Calculated properties

In2AlP2As [Cm], neutral vacant aluminum site (next to 1 As and 3 P), 36-atom supercell / revTPSS (remark: doubtful: the moment doesn't fit the electron count, so bands are partly filled on this k-mesh) / net spin moment of the cell 0.605 μB / largest spin moment on one atom 0.099 μB
Cu2HgGeS3Te [Cm], substitutional antimony impurity at the tellurium site, sublattice concentration 1/4 / DFT (LDA) (remark: doubtful) / net spin moment of the cell 0.224 μB / largest spin moment on one atom 0.075 μB